compound & space group & case & method & result \\
\hline
trigonal NNb$_{2}$ & P$\bar{3}$1m, no. 162 & V_N–F complex, minimum-energy V_N site, F neighbors: 6 Nb & DFT (r2SCAN) & lowest of the three local vibrational mode energies of F (host atoms fixed) 32 meV; second-lowest of the three local vibrational mode energies of F (host atoms fixed) 32 meV; ħω_max of the three F modes (fixed host) 35 meV \\
tetragonal Si$_{2}$W & I4/mmm, no. 139 & interstitial F diffusion, (001) in-plane diffusion, highest-lying saddle configuration, fluorine neighboured by 2 Si and 1 W & DFT (r2SCAN) & energy ħω of the lower of the two F modes transverse to the diffusion path (frozen lattice) 45 meV; higher vibrational energy ħω of F perpendicular to the migration path (host atoms fixed) 64 meV \\
hexagonal B$_{2}$Ti & P6/mmm, no. 191 & V_Ti–F complex, F at a site neighboring 1 B & DFT (r2SCAN) & lowest of the three local vibrational mode energies of F (host atoms fixed) 43 meV; second-lowest of the three local vibrational mode energies of F (host atoms fixed) 46 meV; ħω_max of the three F modes (fixed host) 57 meV \\
hexagonal NNb & P$\bar{6}$m2, no. 187 & interstitial F diffusion, highest TS for 3D diffusion, F coordination: 4 Nb + 3 N, off-lattice host N & DFT (r2SCAN) & energy ħω of the lower of the two F modes transverse to the diffusion path (frozen lattice) 52 meV; higher vibrational energy ħω of F perpendicular to the migration path (host atoms fixed) 83 meV \\